Computed values

Sc5Al3C4 in P4/mbm was studied in r2SCAN, where its imaginary part of the interband dielectric function at 0.5 eV equals 17, its imaginary part of the interband dielectric function at 0.75 eV equals 13, its imaginary part of the interband dielectric function at 1 eV equals 13, its imaginary part of the interband dielectric function at 1.25 eV equals 11, its imaginary part of the interband dielectric function at 1.5 eV equals 11 and its imaginary part of the interband dielectric function at 2 eV equals 14.

Mo6InTe6 in C2/m was studied in r2SCAN+rVV10, where its shortest Mo–Mo bond length equals 2.62 angstrom, its Mo–Te nearest-neighbor distance equals 2.79 angstrom and its In–Te nearest-neighbor distance equals 3.19 angstrom.

The 99Ru Mössbauer spectrum of Ca2PdRuO6 in C2/m was studied in r2SCAN, where its Ru Mössbauer shift δ (w.r.t. Ru metal) equals -0.08 mm/s, its Ru quadrupole coupling constant equals -0.21 mm/s, its electric field gradient V_zz at Ru equals -2.67 ×10²¹ V/m² and its η_Q(Ru) equals 0.94.

NiPt3 in Cmmm was studied in r2SCAN, where its computed electronic band gap equals 0.00 eV.